Relaxed structures from a DFT study of these cases:
- C on O's site with added H near the interface of amorphous HfO2 on amorphous In3GaZn2O8
- C on O's site near the interface of amorphous HfO2 on amorphous In3GaZn2O8

They can include metastable forms and reference structures, such as a clean host or a free molecule. Learned potentials proposed many of the starting structures, and made any amorphous part.

A periodic cell (CGa10Hf40In30O159Zn20, charge +2), relaxed in r2SCAN:
260
Lattice="11 0 0 0 11 0 0 0 26.6804" pbc="T T T"
O 4.353 5.73 0.347
In 1.718 9.239 0.263
O 5.054 0.018 0.518
Ga 0.84 4.075 0.75
O 3.463 8.251 0.734
In 9.637 1.832 0.94
O 10.503 5.383 0.923
Zn 5.01 1.886 1.054
O 0.407 7.772 1.148
O 6.992 5.314 1.432
Zn 6.905 7.399 1.425
O 7.405 9.631 1.472
O 8.854 7.333 1.637
In 9.596 9.388 1.778
In 1.861 0.948 1.946
O 0.569 2.613 1.93
In 4.846 9.5 1.937
O 0.675 10.211 1.898
O 1.938 5.052 1.984
Zn 7.186 0.449 2.134
In 3.635 6.512 2.11
In 8.866 5.243 2.329
O 9.208 0.405 2.447
O 3.536 2.163 2.399
Zn 5.854 4.136 2.391
Ga 0.715 6.434 2.421
O 6.384 2.296 2.454
O 9.128 3.192 2.787
O 5.37 7.61 2.764
O 3.102 10.404 2.917
Zn 2.982 3.794 3.272
O 2.091 7.316 3.339
O 4.567 5.016 3.48
O 5.762 10.739 3.483
O 10.5 5.86 3.681
In 1.512 9.24 3.677
Zn 4.212 0.865 3.785
Zn 7.677 2.432 3.892
O 10.243 9.081 3.89
In 10.948 3.396 4
O 0.634 1.291 4.272
O 7.891 5.604 4.264
In 9.91 0.125 4.457
In 5.757 6.564 4.632
In 9.211 7.364 4.612
O 1.821 3.924 4.788
O 7.965 0.689 4.866
O 7.259 8.074 4.895
In 6.595 9.933 5.224
O 3.439 1.339 5.444
O 6.991 3.105 5.623
O 9.755 3.614 5.724
O 3.838 6.918 5.686
O 1.79 9.349 5.755
Ga 8.057 4.628 5.865
In 2.602 5.279 6.14
In 1.481 1.109 6.2
O 4.702 9.692 6.272
O 6.284 5.5 6.359
O 10.559 0.032 6.501
O 9.866 7.833 6.534
Ga 3.294 8.476 6.483
Ga 4.206 0.385 6.814
In 7.6 1.43 6.804
Zn 5.432 3.604 6.819
Zn 0.216 9.158 6.928
O 7.392 10.37 7.134
O 5.534 1.565 7.34
O 1.005 5.583 7.396
O 3.751 4.218 7.481
In 10.645 4.027 7.647
O 8.731 5.183 7.573
O 2.709 0.347 7.889
O 0.725 2.218 7.904
Ga 9.113 6.97 7.923
Zn 6.168 6.113 8.121
O 2.784 8.109 8.227
O 8.781 2.166 8.287
In 10.235 0.586 8.535
O 7.495 7.474 8.698
O 6.201 4.031 8.78
O 0.417 9.773 8.833
Zn 1.454 6.737 8.91
In 6.939 9.516 8.932
Zn 5.198 1.282 9.198
Zn 2.007 1.955 9.328
O 10.403 7.037 9.259
O 4.989 10.359 9.396
In 8.071 3.742 9.523
In 4.22 4.479 9.536
In 2.565 9.797 9.475
O 8.927 10.052 9.6
O 10.12 4.296 9.767
O 5.214 6.435 9.807
O 3.889 2.445 9.913
O 2.571 5.67 10.202
Ga 10.484 8.771 10.21
O 10.327 1.246 10.528
O 6.828 1.336 10.554
O 2.235 0.475 10.698
O 1.305 8.098 10.727
Ga 9.829 5.938 10.796
In 6.97 7.034 11.007
O 8.004 5.23 11.112
In 3.694 7.195 11.127
O 6.647 9.082 11.056
O 1.442 2.999 11.203
In 8.778 0.197 11.342
O 9.109 7.669 11.305
O 3.571 9.202 11.449
Ga 5.161 10.128 11.407
C 6.055 1.017 11.559
Zn 0.739 0.392 11.84
In 10.345 3.024 11.783
In 3.272 2.065 11.897
O 10.63 9.74 11.967
O 3.984 4.127 12.076
In 1.921 4.843 12.09
O 10.905 5.509 12.227
O 5.36 6.812 12.507
O 6.179 1.639 12.638
In 1.291 8.37 12.799
Zn 8.167 4.019 12.89
O 2.592 6.637 13.134
O 8.068 10.62 13.127
O 10.821 1.366 13.212
Ga 5.009 5.123 13.235
In 9.1 8.697 13.166
O 5.243 10.092 13.523
O 2.668 1.07 13.564
O 6.472 4.181 13.759
O 1.14 3.936 13.944
Zn 5.825 8.193 13.9
O 7.631 7.641 14.048
O 10.711 7.626 13.984
Hf 6.481 0.452 14.438
Hf 10.959 5.647 14.415
Zn 3.419 10.429 14.355
O 9.179 4.673 14.465
O 2.302 8.815 14.599
Hf 1.169 2.053 14.741
Zn 9.851 0.629 14.816
O 4.344 5.328 14.973
O 5.212 1.942 15.151
Hf 3.165 7.035 15.322
O 0.576 10.968 15.441
O 8.174 0.291 15.535
Zn 8.239 6.683 15.565
O 4.913 8.077 15.607
O 10.416 2.427 15.666
Hf 5.83 3.905 15.753
O 1.502 5.962 15.804
O 2.471 2.412 16.243
O 5.855 10.771 16.236
O 7.511 2.753 16.319
O 10.008 5.997 16.3
O 3.157 10.742 16.297
O 6.966 5.42 16.421
Hf 9.251 3.885 16.453
Hf 1.424 9.744 16.745
Hf 4.355 1.234 16.901
O 7.665 7.944 17.052
O 2.536 7.864 17.243
Hf 5.838 8.921 17.222
Hf 7.836 0.933 17.424
O 4.715 3.433 17.363
O 10.842 8.319 17.404
O 0.153 4.119 17.589
Hf 0.667 6.437 17.664
O 9.528 10.699 17.73
Hf 2.031 3.337 17.944
O 8.631 4.639 18.237
O 9.262 2.099 18.286
O 5.97 1.286 18.352
Hf 7.093 6.021 18.383
O 5.313 7.376 18.41
Hf 9.073 8.81 18.354
O 4.519 9.903 18.543
O 7.25 10.03 18.533
O 1.34 10.681 18.518
O 3.385 1.909 18.702
O 2.207 5.208 18.711
O 0.91 2.148 19.143
Hf 10.519 0.573 19.288
O 6 4.845 19.412
Hf 3.637 8.159 19.408
Hf 5.27 3.021 19.474
Hf 10.08 3.696 19.457
O 10.703 5.89 19.504
O 8.361 7.197 19.505
O 1.528 7.736 19.739
O 10.041 9.475 20.026
Hf 2.536 0.682 20.124
Hf 5.919 10.698 20.059
O 6.861 2.452 20.52
O 4.546 1.042 20.748
O 9.85 1.958 20.738
Hf 1.553 5.794 20.65
O 3.65 6.576 20.666
O 8.746 4.515 20.752
O 2.749 9.715 20.764
O 5.107 9.025 20.923
O 0.667 0.188 21.038
O 0.522 4.007 21.043
O 4.298 3.689 21.155
Hf 9.318 6.363 21.158
Hf 0.731 9.077 21.213
O 7.362 10.665 21.392
O 2.323 1.935 21.737
O 0.13 6.988 21.887
Hf 7.52 3.49 22.014
Hf 0.345 2.157 22.107
O 8.045 7.617 22.105
Hf 4.42 5.491 22.228
O 6.432 5.2 22.405
O 2.281 5.641 22.546
Hf 3.922 9.131 22.613
Hf 4.175 2.154 22.671
Hf 8.227 9.529 22.676
O 1.981 8.561 22.844
O 10.24 9.402 22.812
O 4.21 0.032 23.125
O 8.878 5.373 23.102
O 6.212 2.363 23.269
O 8.916 2.613 23.304
O 4.816 7.362 23.292
O 4.049 4.053 23.635
O 0.616 0.675 23.737
O 0.461 3.262 23.83
Hf 7.273 6.585 23.814
Hf 1.365 6.86 23.837
O 7.285 8.645 24.273
O 8.625 10.916 24.276
O 3.229 1.838 24.574
Hf 9.738 4.202 24.558
Hf 7.531 1.705 24.697
Hf 10.521 10.249 24.701
O 6.142 0.182 24.931
O 10.944 5.906 24.922
O 3.751 9.191 24.869
O 5.769 5.79 25.01
O 2.809 6.288 25.07
Hf 4.134 0.113 25.263
Hf 1.19 1.893 25.277
O 0.589 8.495 25.253
O 8.073 3.495 25.531
O 8.41 6.261 25.518
Hf 3.865 4.309 25.604
Hf 4.492 7.368 25.593
Hf 7.288 9.87 26.064
O 10.849 0.57 26.213
O 10.62 3.122 26.206
O 9.297 9.136 26.229
O 5.315 3.151 26.344
O 2.189 3.49 26.313
Zn 6.78 4.689 26.303
Hf 10.044 7.101 26.363
O 2.382 0.298 26.508
O 6.033 8.289 26.562
O 7.917 0.949 26.673

A periodic cell (CGa10Hf40In30O159Zn20, charge +2), relaxed in r2SCAN:
260
Lattice="11 0 0 0 11 0 0 0 26.6804" pbc="T T T"
O 4.351 5.752 0.339
In 1.728 9.244 0.254
O 5.084 10.996 0.516
Ga 0.841 4.067 0.748
O 3.477 8.266 0.747
In 9.644 1.807 0.945
O 10.517 5.384 0.907
Zn 5.089 1.856 1.081
O 0.412 7.779 1.137
O 7.017 5.289 1.434
Zn 6.918 7.379 1.422
O 7.425 9.655 1.494
O 8.864 7.333 1.615
In 9.63 9.38 1.789
O 0.611 2.591 1.925
O 0.721 10.208 1.908
In 1.921 0.94 1.958
O 1.959 5.055 1.961
In 4.882 9.507 1.972
In 3.663 6.516 2.12
Zn 7.23 0.399 2.314
In 8.9 5.238 2.331
O 3.604 2.136 2.442
Zn 5.908 4.11 2.434
Ga 0.743 6.439 2.407
O 9.256 0.393 2.478
O 6.45 2.269 2.49
O 9.183 3.182 2.778
O 5.402 7.605 2.767
O 3.149 10.409 2.962
Zn 3.032 3.794 3.242
O 2.113 7.316 3.338
O 4.609 5.02 3.482
O 5.79 10.698 3.582
O 10.526 5.882 3.666
In 1.556 9.241 3.697
Zn 4.243 0.85 3.882
Zn 7.759 2.451 3.925
O 10.296 9.078 3.905
In 0.019 3.348 3.996
O 0.734 1.246 4.312
O 7.93 5.592 4.257
In 9.98 0.118 4.499
In 5.799 6.577 4.644
In 9.258 7.357 4.622
O 1.87 3.96 4.739
O 8.02 0.667 4.888
O 7.315 8.085 4.879
In 6.662 9.918 5.347
O 3.57 1.324 5.585
O 7.052 3.1 5.645
O 9.8 3.576 5.684
O 3.868 6.968 5.674
O 1.866 9.412 5.784
Ga 8.117 4.635 5.874
In 2.636 5.298 6.111
In 1.591 0.957 6.255
O 6.378 5.553 6.366
O 4.815 9.72 6.436
O 9.935 7.805 6.539
Ga 3.378 8.521 6.534
O 10.605 0.02 6.558
In 7.711 1.421 6.827
Zn 5.518 3.608 6.815
Zn 0.255 9.146 6.933
Ga 4.374 0.442 7.005
O 7.531 10.362 7.245
O 3.832 4.24 7.402
O 1.044 5.477 7.408
O 5.704 1.589 7.53
In 10.684 3.89 7.638
O 8.839 5.151 7.567
Ga 9.201 6.931 7.936
O 2.834 0.249 7.976
O 0.866 2.139 7.955
Zn 6.298 6.161 8.145
O 8.972 2.223 8.201
O 2.876 8.086 8.259
In 10.312 0.572 8.649
O 6.298 4.115 8.716
O 7.625 7.487 8.768
O 0.487 9.716 8.831
Zn 1.518 6.661 8.892
In 7.202 9.555 9.124
Zn 2.271 1.892 9.295
O 10.483 6.952 9.268
In 4.301 4.509 9.445
Zn 5.689 1.556 9.507
In 8.094 3.658 9.549
In 2.532 9.742 9.556
O 10.135 4.185 9.838
O 5.312 6.44 9.835
O 9.115 10.049 9.812
O 5.473 10.656 9.782
O 4.072 2.51 9.876
O 2.634 5.569 10.171
Ga 10.603 8.707 10.242
O 10.355 1.267 10.606
O 2.517 0.491 10.701
O 7.262 1.985 10.684
O 1.453 7.906 10.671
Ga 9.87 5.899 10.808
In 3.704 7.146 11.057
O 1.696 2.939 11.222
O 8.086 5.16 11.171
In 7.034 6.943 11.151
O 6.816 8.978 11.261
O 9.313 7.628 11.364
O 3.671 9.15 11.388
Ga 5.296 9.976 11.505
In 10.662 3.026 11.642
O 0.156 9.784 11.833
In 9.205 10.973 11.795
In 3.624 2.091 11.916
Zn 1.101 0.494 11.968
C 7.06 2.167 12.053
O 4.051 4.195 12.146
In 2.034 4.804 12.117
O 10.889 5.172 12.187
O 5.73 1.775 12.43
O 5.306 6.863 12.532
O 7.781 1.183 12.802
In 1.312 8.292 12.775
Zn 7.869 3.894 12.924
O 10.762 1.453 13.145
O 2.6 6.6 13.151
Ga 4.91 5.247 13.348
In 9.095 8.688 13.278
O 5.298 10.201 13.443
O 2.611 1.032 13.474
O 10.72 7.42 13.849
O 7.604 7.415 13.908
Zn 5.875 8.214 13.91
O 1.196 3.885 13.972
O 6.339 4.335 13.959
Hf 6.329 0.768 14.34
O 9.152 4.422 14.326
Zn 3.367 10.421 14.323
Hf 10.903 5.505 14.38
O 2.262 8.813 14.586
Hf 1.153 2.01 14.736
Zn 9.822 0.564 14.835
O 4.218 5.376 15.091
O 4.988 2.04 15.17
O 8.057 0.275 15.326
Hf 3.089 7.073 15.371
O 0.564 10.936 15.361
Zn 8.128 6.639 15.549
O 4.872 8.159 15.547
O 10.4 2.351 15.682
O 1.418 5.969 15.787
Hf 5.668 3.971 15.852
O 7.378 2.712 16.219
O 9.881 5.88 16.19
O 5.831 10.881 16.2
O 2.4 2.353 16.263
O 3.116 10.706 16.267
Hf 9.171 3.784 16.405
O 6.838 5.456 16.474
Hf 1.367 9.727 16.728
Hf 4.266 1.2 16.937
O 7.616 7.987 16.98
O 2.502 7.898 17.244
Hf 5.785 8.975 17.173
Hf 7.74 0.872 17.294
O 10.775 8.266 17.341
O 4.513 3.482 17.445
O 0.109 4.12 17.55
Hf 0.562 6.363 17.622
O 9.477 10.695 17.611
Hf 2.015 3.34 17.938
O 9.165 2.093 18.192
O 8.567 4.628 18.174
O 5.93 1.323 18.339
Hf 9.028 8.814 18.298
Hf 7.033 6.036 18.407
O 5.281 7.429 18.379
O 4.477 9.956 18.506
O 7.205 10.058 18.487
O 1.272 10.686 18.477
O 3.315 1.87 18.718
O 2.126 5.236 18.681
O 0.845 2.161 19.109
Hf 10.448 0.585 19.22
Hf 10.006 3.696 19.409
O 5.943 4.852 19.419
Hf 3.596 8.187 19.4
Hf 5.206 3.023 19.495
O 10.635 5.889 19.478
O 8.328 7.224 19.476
O 1.484 7.757 19.744
O 9.998 9.511 19.955
Hf 5.88 10.735 20.041
Hf 2.463 0.694 20.146
O 6.8 2.459 20.535
Hf 1.501 5.812 20.631
O 3.615 6.588 20.636
O 9.777 1.969 20.67
O 8.668 4.532 20.699
O 4.497 1.057 20.752
O 2.692 9.738 20.752
O 5.046 9.053 20.888
O 0.584 0.21 21.004
O 0.446 4.017 21.021
Hf 9.276 6.361 21.142
O 4.224 3.7 21.153
Hf 0.672 9.091 21.193
O 7.314 10.652 21.378
O 2.258 1.941 21.752
O 0.086 6.995 21.861
Hf 7.493 3.499 22.013
Hf 0.259 2.17 22.087
O 8.009 7.615 22.092
Hf 4.381 5.509 22.218
O 6.395 5.204 22.401
O 2.245 5.652 22.522
Hf 3.885 9.142 22.606
Hf 4.136 2.165 22.674
Hf 8.184 9.529 22.675
O 1.942 8.576 22.824
O 10.2 9.397 22.787
O 4.188 0.037 23.124
O 8.854 5.359 23.072
O 6.187 2.369 23.264
O 8.926 2.607 23.263
O 4.779 7.376 23.269
O 4.029 4.07 23.637
O 0.578 0.681 23.717
O 0.441 3.265 23.818
Hf 7.26 6.584 23.813
Hf 1.356 6.87 23.834
O 7.261 8.644 24.278
O 8.614 10.915 24.253
Hf 9.729 4.213 24.549
O 3.213 1.838 24.567
Hf 7.533 1.699 24.675
Hf 10.504 10.245 24.687
O 6.137 0.191 24.924
O 10.934 5.911 24.903
O 3.732 9.2 24.869
O 5.761 5.806 25.01
O 2.803 6.309 25.061
O 0.579 8.497 25.244
Hf 4.132 0.12 25.266
Hf 1.174 1.893 25.258
O 8.042 3.511 25.473
O 8.416 6.257 25.497
Hf 3.859 4.322 25.61
Hf 4.491 7.386 25.605
Hf 7.28 9.896 26.093
O 10.859 0.551 26.202
O 10.601 3.113 26.204
O 9.287 9.143 26.227
O 2.173 3.499 26.286
Zn 6.764 4.681 26.305
O 5.291 3.16 26.378
Hf 10.039 7.108 26.358
O 2.398 0.308 26.517
O 7.941 0.96 26.637
O 6.042 8.293 26.58

A periodic cell (CGa10Hf40In30O159Zn20, charge +2), relaxed in r2SCAN:
260
Lattice="11 0 0 0 11 0 0 0 26.6804" pbc="T T T"
O 4.363 5.726 0.339
In 1.72 9.231 0.264
O 5.059 0.009 0.52
Ga 0.837 4.064 0.747
O 3.473 8.253 0.731
In 9.636 1.818 0.947
O 10.501 5.375 0.917
Zn 5.036 1.877 1.064
O 0.414 7.765 1.147
O 6.997 5.301 1.43
Zn 6.909 7.386 1.409
O 7.397 9.641 1.479
O 8.856 7.338 1.624
In 9.595 9.391 1.784
In 1.878 0.937 1.938
O 0.579 2.594 1.929
O 0.678 10.208 1.897
O 1.943 5.057 1.954
In 4.856 9.507 1.956
In 3.632 6.512 2.096
Zn 7.183 0.426 2.215
In 8.874 5.241 2.325
O 3.553 2.144 2.41
Zn 5.867 4.137 2.42
Ga 0.718 6.426 2.419
O 9.203 0.404 2.472
O 6.401 2.293 2.463
O 5.373 7.607 2.737
O 9.138 3.187 2.784
O 3.102 10.394 2.928
Zn 2.986 3.787 3.242
O 2.091 7.305 3.347
O 4.56 5.026 3.478
O 5.752 10.727 3.541
O 10.498 5.876 3.678
In 1.508 9.234 3.684
Zn 4.192 0.85 3.828
Zn 7.695 2.441 3.902
O 10.248 9.09 3.893
In 10.946 3.364 4.007
O 7.895 5.622 4.235
O 0.626 1.283 4.321
In 9.901 0.123 4.491
In 5.747 6.617 4.61
In 9.206 7.374 4.598
O 1.802 3.976 4.722
O 7.952 0.695 4.899
O 7.265 8.117 4.855
In 6.602 9.947 5.315
O 3.405 1.335 5.477
O 6.99 3.136 5.61
O 9.737 3.603 5.721
O 3.828 7.01 5.659
Ga 8.058 4.664 5.849
O 1.767 9.378 5.764
In 2.549 5.38 6.027
In 1.46 1.056 6.268
O 6.313 5.58 6.31
O 4.727 9.725 6.366
O 10.512 0.041 6.548
O 9.841 7.849 6.522
Ga 3.285 8.538 6.518
Zn 5.426 3.675 6.726
In 7.579 1.466 6.823
Ga 4.2 0.429 6.861
Zn 0.178 9.17 6.927
O 7.422 10.402 7.233
O 3.746 4.317 7.308
O 5.523 1.615 7.351
O 0.988 5.593 7.355
In 10.636 4.029 7.636
O 8.737 5.205 7.551
O 2.709 0.24 7.907
O 0.697 2.207 7.938
Ga 9.108 6.984 7.921
Zn 6.188 6.187 8.078
O 2.756 8.127 8.247
O 8.726 2.168 8.343
In 10.168 0.596 8.601
O 6.188 4.158 8.659
O 7.511 7.532 8.722
O 0.318 9.756 8.841
Zn 1.412 6.742 8.882
In 7.069 9.617 9.099
Zn 5.192 1.557 9.235
O 10.398 7.045 9.248
In 4.147 4.562 9.35
Zn 1.838 2.029 9.499
In 7.998 3.751 9.533
In 2.404 9.784 9.513
O 3.707 2.602 9.768
O 10.099 4.294 9.753
O 5.167 6.463 9.756
O 5.339 10.723 9.775
O 8.937 10.195 9.869
O 2.501 5.649 10.181
Ga 10.442 8.794 10.277
O 10.504 1.287 10.54
O 6.485 2.238 10.646
O 2.343 0.48 10.712
O 1.258 8.104 10.736
Ga 9.858 5.936 10.777
In 6.935 6.951 10.97
O 8.02 5.212 11.122
In 3.65 7.131 11.113
O 6.642 8.949 11.138
O 1.479 2.926 11.345
O 9.14 7.655 11.297
O 3.548 9.139 11.355
Ga 5.167 9.961 11.473
In 9.098 0.351 11.711
In 10.376 3.09 11.748
C 5.968 1.86 11.753
In 3.587 2.023 11.862
Zn 0.962 0.469 12.007
O 3.989 4.164 12.106
In 1.955 4.789 12.118
O 10.703 9.761 12.055
O 10.927 5.494 12.222
O 5.324 6.81 12.492
O 6.765 1.644 12.712
In 1.275 8.354 12.814
Zn 8.201 4.024 12.908
O 10.665 1.293 13.231
Ga 5.016 5.138 13.249
O 2.569 6.617 13.152
In 9.088 8.61 13.165
O 8.053 10.449 13.186
O 5.207 10.155 13.4
O 2.558 1.036 13.464
O 6.486 4.195 13.75
Zn 5.841 8.166 13.874
O 1.114 3.923 13.977
O 7.614 7.533 14.028
O 10.709 7.601 14.01
Zn 3.361 10.464 14.336
Hf 6.539 0.409 14.428
Hf 10.969 5.633 14.43
O 9.195 4.643 14.491
O 2.321 8.806 14.59
Hf 1.151 2.047 14.72
Zn 9.888 0.554 14.967
O 4.36 5.329 14.992
O 5.223 1.914 15.083
Hf 3.174 7.025 15.316
O 0.623 10.935 15.448
O 8.176 0.259 15.577
Zn 8.245 6.651 15.575
O 4.925 8.094 15.568
O 10.427 2.384 15.705
Hf 5.847 3.883 15.733
O 1.513 5.953 15.814
O 2.462 2.394 16.202
O 5.83 10.74 16.203
O 7.516 2.726 16.321
O 10.016 5.979 16.317
O 3.167 10.733 16.286
O 6.974 5.389 16.427
Hf 9.261 3.862 16.469
Hf 1.454 9.714 16.765
Hf 4.372 1.222 16.865
O 7.674 7.931 17.043
O 2.561 7.854 17.243
Hf 5.843 8.904 17.209
O 4.719 3.397 17.329
O 10.856 8.303 17.409
Hf 7.841 0.93 17.454
O 0.158 4.103 17.59
Hf 0.674 6.417 17.672
O 9.541 10.688 17.736
Hf 2.034 3.312 17.921
O 8.638 4.619 18.244
O 5.966 1.263 18.339
O 9.267 2.087 18.3
Hf 7.097 6.002 18.382
O 5.32 7.353 18.391
Hf 9.082 8.794 18.351
O 4.529 9.874 18.537
O 7.254 10.017 18.52
O 1.353 10.66 18.525
O 3.387 1.883 18.676
O 2.216 5.175 18.708
O 0.919 2.131 19.134
Hf 10.531 0.557 19.296
O 5.994 4.821 19.39
Hf 3.651 8.134 19.407
Hf 5.268 2.999 19.465
Hf 10.094 3.683 19.467
O 10.713 5.87 19.507
O 8.37 7.182 19.498
O 1.543 7.713 19.732
O 10.05 9.456 20.025
Hf 2.547 0.668 20.118
Hf 5.919 10.672 20.053
O 6.868 2.44 20.5
O 4.554 1.027 20.734
O 9.864 1.942 20.742
Hf 1.566 5.772 20.651
O 3.663 6.548 20.66
O 8.756 4.503 20.755
O 2.759 9.698 20.76
O 5.114 9.001 20.92
O 0.678 0.171 21.04
O 0.533 3.99 21.046
O 4.313 3.673 21.154
Hf 9.325 6.353 21.162
Hf 0.741 9.06 21.212
O 7.37 10.65 21.375
O 2.332 1.921 21.73
O 0.141 6.975 21.882
Hf 7.519 3.476 22.005
Hf 0.355 2.141 22.114
O 8.05 7.61 22.098
Hf 4.429 5.478 22.234
O 6.442 5.191 22.398
O 2.289 5.63 22.546
Hf 3.929 9.12 22.614
Hf 4.181 2.14 22.671
Hf 8.237 9.522 22.669
O 1.989 8.549 22.843
O 10.25 9.389 22.81
O 4.222 0.021 23.12
O 8.89 5.375 23.1
O 6.217 2.348 23.256
O 8.921 2.611 23.296
O 4.824 7.353 23.288
O 4.056 4.038 23.636
O 0.623 0.665 23.737
O 0.466 3.251 23.832
Hf 7.281 6.583 23.815
Hf 1.37 6.849 23.839
O 7.296 8.644 24.267
O 8.634 10.914 24.262
O 3.231 1.822 24.568
Hf 9.742 4.197 24.556
Hf 7.541 1.699 24.692
Hf 10.524 10.24 24.701
O 6.147 0.18 24.93
O 10.95 5.897 24.924
O 3.759 9.183 24.863
O 5.775 5.781 25.003
O 2.817 6.28 25.067
Hf 4.141 0.104 25.265
Hf 1.193 1.882 25.28
O 0.591 8.486 25.251
O 8.071 3.496 25.517
O 8.416 6.262 25.514
Hf 3.867 4.301 25.605
Hf 4.502 7.362 25.593
Hf 7.293 9.875 26.07
O 10.855 0.559 26.213
O 10.618 3.111 26.207
O 9.3 9.139 26.233
O 5.312 3.139 26.344
O 2.191 3.478 26.311
Zn 6.774 4.675 26.304
Hf 10.048 7.099 26.364
O 2.389 0.288 26.507
O 6.049 8.281 26.549
O 7.933 0.945 26.657
